First-principles data

[r²SCAN+U] CaMo2O4 (Fd-3m): formation enthalpy = -2.4 eV atom⁻¹
[optB86b-vdW] alpha-GeSe: formation enthalpy = -0.2 eV atom⁻¹ [measured: formation enthalpy -50.3 kJ/mol (298.15 K)]
[r2SCAN] intermetallic TiRh₂ (Pnma, #62): formation enthalpy = -0.8 eV atom⁻¹
[r2SCAN] scandium titanium nitride (Sc₂TiN₃) (P3̄m1, #164): formation enthalpy = -2.1 eV atom⁻¹
[r2SCAN] Y2SO6 (P212121): formation enthalpy = -2.6 eV atom⁻¹
[r2SCAN] lanthanum niobium oxide (LaNb₈O₁₄) (Pbam, #55): formation enthalpy = -2.8 eV atom⁻¹
[r²SCAN+rVV10] AlLiAs₂O₇ (C2, #5): formation enthalpy = -2.0 eV atom⁻¹
[r²SCAN+U+rVV10] strontium vanadium bromide (Sr₂VBr₆) (C2/m, #12): formation enthalpy = -2.0 eV atom⁻¹
[PBEsol] intermetallic Sc₂CoCuSn₂ (P3m1, #156): formation enthalpy = -0.5 eV atom⁻¹
[PBEsol] actinium bismuth telluride (Ac₃Bi₂Te) (Immm, #71): formation enthalpy = -1.2 eV atom⁻¹
[r2SCAN] intermetallic Na₂Mg₅Ga₃ (I4/mmm, #139): formation enthalpy = -0.1 eV atom⁻¹
[r2SCAN] vanadium technetium silicide (VTc₂Si) (Fm3̄m, #225): formation enthalpy = -0.6 eV atom⁻¹
[r2SCAN] intermetallic ScNi₄Sn (F4̄3m, #216): formation enthalpy = -0.4 eV atom⁻¹
[revTPSS] intermetallic SrAg (Cmcm, #63): formation enthalpy = -0.2 eV atom⁻¹
[revTPSS] CaAg4Al (Cmmm): formation enthalpy = -0.2 eV atom⁻¹
[r²SCANh] indium titanium oxide (In₂Ti₂O₇) (Fd3̄m, #227): formation enthalpy = -2.6 eV atom⁻¹
[rev-vdW-DF2] PdS₂Cl₆ (P1̄, #2): formation enthalpy = -0.4 eV atom⁻¹
[r2SCAN] intermetallic CaSc₂Au₃ (P4/mmm, #123): formation enthalpy = -0.8 eV atom⁻¹
[r²SCAN+rVV10] Ag2CuSbSe4 (I-42m): formation enthalpy = -0.1 eV atom⁻¹
[r²SCAN+rVV10] magnesium zinc selenide (MgZn₃Se₄) (P4̄3m, #215): formation enthalpy = -1.0 eV atom⁻¹
[r2SCAN] intermetallic MnOs (Pm3̄m, #221): formation enthalpy = -0.1 eV atom⁻¹
[r2SCAN] intermetallic YMg₄Pd (Cmcm, #63): formation enthalpy = -0.3 eV atom⁻¹
[PBE0] Tl2O3 (R-3c): formation enthalpy = -0.6 eV atom⁻¹ [measured: Tl2O3 (cubic, Ia-3): formation enthalpy -390.4 kJ/mol (298 K)]
[r²SCAN+rVV10] HgAg₂SiO₄ (Fmm2, #42): formation enthalpy = -1.2 eV atom⁻¹
[r2SCAN] palladium germanide (Pd₂₁Ge₈) (I4₁/a, #88): formation enthalpy = -0.5 eV atom⁻¹
[r2SCAN] indium sulfide (In₈S) (I4/mmm, #139): formation enthalpy = -0.1 eV atom⁻¹
[r2SCAN] zirconium titanium oxide (ZrTi₂O) (Cc, #9): formation enthalpy = -1.5 eV atom⁻¹
[r²SCANh] potassium lead oxide (K₂PbO₃) (Cmc2₁, #36): formation enthalpy = -1.3 eV atom⁻¹
[r2SCAN] ZrSbO₄ (P1̄, #2): formation enthalpy = -2.5 eV atom⁻¹
[r2SCAN] intermetallic Ho₃Ni₆Al₂ (Im3̄m, #229): formation enthalpy = -0.6 eV atom⁻¹
[rev-vdW-DF2] AuAsS (P2₁, #4): formation enthalpy = 0.1 eV atom⁻¹
[r2SCAN] LaPtI (P213): formation enthalpy = -1.2 eV atom⁻¹